Calculated properties

Formula  Symmetry  Method  Result
triclinic CsGaCl3  P-1  SevenNet-l3i5 (machine-learned potential)  Hill-averaged shear modulus GH 2.92 GPa; VRH Young's modulus 7.66 GPa; Voigt-Reuss-Hill Poisson ratio ν_VRH 0.310; longitudinal sound velocity vl (polycrystalline) 1.994 km s⁻¹; transverse sound velocity vt of the polycrystalline aggregate 1.046 km s⁻¹; θD from elastic constants 103.2 K
tetragonal Y4InSe2S  I4/mmm  PET-MAD-S 1.6 (machine-learned potential)  Hill-averaged shear modulus GH 34.41 GPa; VRH Young's modulus 89.57 GPa; c11 166.9 GPa; c12 30.46 GPa; c13 27.70 GPa; c33 171.4 GPa
monoclinic Ga3Al2P2As3  C2  PET-OMat-S+D3(BJ) (machine-learned potential)  Hill-averaged shear modulus GH 43.15 GPa; VRH Young's modulus 108.7 GPa; Voigt-Reuss-Hill Poisson ratio ν_VRH 0.259; estimated Vickers hardness (empirical correlation) 6.516 GPa
orthorhombic CdHg2SSe2  Cmc2_1  Stillinger-Weber (force field)  Hill-averaged shear modulus GH 24.61 GPa; VRH Young's modulus 64.40 GPa; Voigt-Reuss-Hill Poisson ratio ν_VRH 0.308; longitudinal sound velocity vl (polycrystalline) 3.507 km s⁻¹; transverse sound velocity vt of the polycrystalline aggregate 1.846 km s⁻¹; θD from elastic constants 204.9 K